{"compound": "cubic tantalum(IV) carbide", "space_group": "No. 225", "system": "migration of the Ta vacancy, diffusion of the material's own atoms", "method": "optB86b-vdW on r²SCAN geometries", "remark": "not checked against measurements; activation energies built on it missed their lab check", "migration barrier in all three dimensions [eV]": 5.51}
{"compound": "diffusion of the interstitial O along the Σ3 (111)[1-10] symmetric tilt grain boundary in CsCl-type RuAl", "method": "DFT (PBEsol)", "remark": "not checked against measurements", "migration barrier along [1-10] [eV]": 1.30, "migration barrier along [11-2] [eV]": 1.30, "minimum migration barrier over directions, relative to the bulk value [eV]": -0.08, "migration barrier in the easiest direction minus the bulk's, plus the segregation energy [eV]": -0.97}
{"compound": "magnesium monoxide", "system": "diffusion of the N_O-v_O complex, path: the lowest for long-range travel, charge +1", "method": "HSE06 hybrid DFT", "remark": "not checked against measurements", "activation barrier for hopping [eV]": 2.53}
{"compound": "diffusion of the Cu self-interstitial along the metastable form of the coincidence interface of Al-terminated θ-CuAl2(001) with Ta-terminated WC-type TaN(0001)", "system": "coincidence-site match of 3:15 surface cells, θ = 15°, TaN strain 0.1%, -3.7%", "method": "RPBE", "remark": "the same calculation in r2SCAN missed its lab check; an idealized interface; may depend on the cell's width; the clean interface may be only metastable", "migration barrier along [010] [eV]": 0.64, "migration barrier along [-100] [eV]": 0.64, "minimum migration barrier over directions, relative to the bulk value [eV]": 0.04, "migration barrier in the easiest direction minus the bulk's, plus the segregation energy [eV]": -0.97}
{"compound": "hexagonal titanium diboride", "space_group": "No. 191", "system": "migration of the Ti vacancy, diffusion of the material's own atoms", "method": "RPBE on r²SCAN geometries", "remark": "not checked against measurements; activation energies built on it missed their lab check", "in-plane migration barrier, (001) plane [eV]": 5.79, "upper bound on the migration barrier for three-dimensional diffusion [eV]": 8.24}
{"compound": "4H-SiC", "space_group": "P63mc", "system": "N migration by the vacancy mechanism, path: the lowest for long-range travel within one plane, on C's site, paired with a vacancy of C, charge +2", "method": "HSE06 hybrid DFT", "remark": "the pair may not be bound; not checked against measurements", "activation barrier for hopping [eV]": 4.40}
{"compound": "cubic Zr3Al", "space_group": "No. 221", "system": "missing Al atom (v_Al)", "method": "RPBE", "remark": "the same calculation in r2SCAN missed its lab check on diffusion in compounds", "activation barrier for hopping [eV]": 2.04, "activation energy for diffusion (formation + migration), stoichiometric crystal at 300 °C [eV]": 4.19}
{"compound": "surface V_Al on RhAl(210) (CsCl prototype, Al termination)", "system": "most stable termination, unreconstructed", "method": "DFT (PBEsol)", "remark": "the same calculation in r2SCAN missed its lab check on pure metals' adatoms", "migration barrier along [001] [eV]": 1.24, "activation energy for diffusion along [001] (formation + migration), stoichiometric crystal at 300 °C [eV]": 1.70, "activation energy for migration across [001] [eV]": 2.21, "Q⊥ (E_f + Em) for diffusion perpendicular to [001], stoichiometric crystal at 300 °C [eV]": 2.66}
{"compound": "diffusion of the Al self-interstitial along the coincidence interface of Al3Sc(111) with Ti-terminated TiN(111)", "system": "coincidence-site match of 1:4 surface cells, θ = 0°, TiN strain -3.4%, -3.4%", "method": "DFT (PBEsol)", "remark": "the same calculation in r2SCAN missed its lab check; an idealized interface", "migration barrier along [10-1] [eV]": 0.07, "migration barrier along [-12-1] [eV]": 0.07, "minimum migration barrier over directions, relative to the bulk value [eV]": 0.04, "migration barrier in the easiest direction minus the bulk's, plus the segregation energy [eV]": -0.58}
{"compound": "the Mo adatom on bcc Mo(110)", "system": "ideal cut", "method": "DFT (PBEsol)", "remark": "the same calculation in r2SCAN missed its lab check", "migration barrier along [001] [eV]": 0.60, "activation energy for diffusion parallel to [001] (sum of formation and migration energies) [eV]": 1.88, "activation energy for migration across [001] [eV]": 0.60, "sum of the formation and migration energies for diffusion across [001] [eV]": 1.88}
{"compound": "HfN", "space_group": "Fm-3m", "system": "Pt migration by the interstitial mechanism", "method": "optB86b-vdW on r²SCAN geometries", "remark": "not checked against measurements", "migration barrier in all three dimensions [eV]": 2.24, "formation energy of the highest transition state for Pt migration, referenced to bulk Pt [eV]": 10.98, "energy of the true interstitial relative to the lowest-energy configuration, in which it occupies a host site [eV]": 1.73, "migration barrier for purely interstitial diffusion, without occupying a host lattice site [eV]": 0.51}
{"compound": "cubic columbium", "space_group": "No. 229", "system": "vacancy-mediated migration of Ru, substitutional on the Nb site, paired with V_Nb", "method": "r2SCAN meta-GGA", "remark": "not checked against measurements", "migration barrier in all three dimensions [eV]": 1.78, "maximum saddle-point energy of the dopant-moving jumps, with the lowest dopant–vacancy pair as zero [eV]": 1.78, "solute–vacancy binding energy (positive = attractive) [eV]": 0.23}
{"compound": "orthorhombic zirconium disilicide", "space_group": "No. 63", "system": "Si_Zr–V_Zr defect complex", "method": "RPBE", "remark": "the same calculation in r2SCAN missed its lab check on diffusion in compounds; a lower path may exist", "a-axis diffusion barrier [eV]": 2.80, "total activation enthalpy of diffusion along [100], ΔHf + ΔHm, at stoichiometry and 300 °C [eV]": 5.41, "diffusion barrier along [100] with the lowest metastable state along the pathway as the energy zero [eV]": 2.76, "activation energy for migration along [010] [eV]": 4.76, "Qb (formation plus migration), stoichiometric composition at 300 °C [eV]": 7.37, "migration barrier along the b axis relative to the lowest metastable state on the path [eV]": 4.72}
{"compound": "wurtzite ZnO", "space_group": "P63mc", "system": "N migration by the interstitial mechanism, path: the lowest for long-range travel, charge +1", "method": "DFT (PBEsol)", "remark": "not checked against measurements", "activation barrier for hopping [eV]": 2.62}
{"compound": "ZrB2", "space_group": "P6/mmm", "system": "Co migration by the interstitial mechanism", "method": "PBEsol on r²SCAN geometries", "remark": "not checked against measurements", "in-plane migration barrier, (001) plane [eV]": 1.31, "migration barrier in all three dimensions [eV]": 1.66, "energy of the true interstitial relative to the lowest-energy configuration, in which it occupies a host site [eV]": 0.75, "migration barrier for purely interstitial diffusion, without occupying a host lattice site [eV]": 0.57}
{"compound": "single Si adatom on C40 NbSi2(11-20) with mixed Nb/Si termination", "system": "most stable termination, unreconstructed", "method": "RPBE", "remark": "the same calculation in r2SCAN missed its lab check on pure metals' adatoms; this ideal face wouldn't be stable in equilibrium", "migration barrier along [001] [eV]": 1.32, "activation energy for migration across [001] [eV]": 1.21}
{"compound": "diffusion of the Si vacancy along the coincidence interface of Si-terminated CoSi2(111) with Ru(0001)", "system": "domain matching at 7:13 surface unit cells, 5.2° twist, Ru carrying strains of 2% and 2%", "method": "r2SCAN meta-GGA", "remark": "this method missed its lab check; an idealized interface", "migration barrier along [-101] [eV]": 1.51, "migration barrier along [1-21] [eV]": 1.51, "minimum migration barrier over directions, relative to the bulk value [eV]": -0.40, "migration barrier in the easiest direction minus the bulk's, plus the segregation energy [eV]": -1.01}
{"compound": "Al adatom on Al/Sc-terminated C15 Al2Sc(110)", "system": "most stable termination, unreconstructed", "method": "DFT (PBEsol)", "remark": "the same calculation in r2SCAN missed its lab check on pure metals' adatoms; a lower path may exist; this ideal face wouldn't be stable in equilibrium", "activation energy for migration across [-110] [eV]": 1.85}
{"compound": "trigonal niobium subnitride", "space_group": "No. 162", "system": "vacancy-mediated migration of Al, substitutional on the Nb site, paired with V_Nb", "method": "optB86b-vdW on r²SCAN geometries", "remark": "not checked against measurements; activation energies built on it missed their lab check", "in-plane migration barrier, (001) plane [eV]": 2.98, "upper bound on the migration barrier for three-dimensional diffusion [eV]": 3.34, "maximum saddle-point energy of the dopant-moving jumps, with the lowest dopant–vacancy pair as zero [eV]": 1.24}
{"compound": "CuAu-type InGaAs2", "system": "B hopping between interstitial positions, an ordered alloy, path: the lowest for long-range travel within one plane, charge +1", "method": "DFT (PBEsol)", "remark": "not checked against measurements", "activation barrier for hopping [eV]": 0.98, "ΔVm (> 0 if the migration barrier rises under compression) [Å^3]": -0.1, "rate of change of the diffusion barrier with equibiaxial tensile strain in the (001) plane [meV/%]": 124, "lower limit over orientations of the change in hopping barrier per unit tensile strain, uniaxially stressed along [100] of the tetragonal cell [meV/%]": 32, "maximum strain derivative of the migration barrier over orientations, for tensile strain under uniaxial stress along [100] of the tetragonal cell [meV/%]": 81}
{"compound": "cubic trimolybdenum silicide", "space_group": "No. 223", "system": "Si_Mo–V_Mo defect complex", "method": "RPBE", "remark": "the same calculation in r2SCAN missed its lab check on diffusion in compounds", "activation barrier for hopping [eV]": 1.47, "activation energy for diffusion (formation + migration), stoichiometric crystal at 300 °C [eV]": 4.88}
{"compound": "aluminium nitride", "system": "B hopping between interstitial positions, path: the lowest for long-range travel within one plane, charge +3", "method": "HSE06 hybrid DFT", "remark": "not checked against measurements", "activation barrier for hopping [eV]": 1.18, "ΔVm (> 0 if the migration barrier rises under compression) [Å^3]": 1.5, "rate of change of the diffusion barrier with equibiaxial tensile strain in the (001) plane [meV/%]": -105, "min. dE_m/dε over orientations (uniaxial stress ∥ [100], tensile ε > 0) [meV/%]": -66, "highest change in migration barrier per unit tensile strain over all orientations, uniaxial stress along [100] [meV/%]": 11}
{"compound": "adsorbed atomic Hf on Al-terminated Al3Hf(001) (D0_22 structure)", "system": "most stable rearrangement of the surface atoms found with 1×1 periodicity", "method": "r2SCAN meta-GGA", "remark": "this method missed its lab check on pure metals' adatoms; its lowest form is Hf on Al's site plus Al adatom; uses lower magnetic states in which it wasn't relaxed", "saddle-point energy for migration relative to the initial site [eV]": 2.46, "activation energy for diffusion (formation + migration), stoichiometric crystal at 300 °C [eV]": 3.19, "saddle-point energy relative to the unreconstructed defect [eV]": 1.10}
{"compound": "cubic titanium(IV) carbide", "space_group": "No. 225", "system": "vacancy-mediated migration of Pt, substitutional on the C site, paired with V_C", "method": "r2SCAN meta-GGA", "remark": "not checked against measurements; activation energies built on it missed their lab check", "migration barrier in all three dimensions [eV]": 2.82, "maximum saddle-point energy of the dopant-moving jumps, with the lowest dopant–vacancy pair as zero [eV]": 0.80}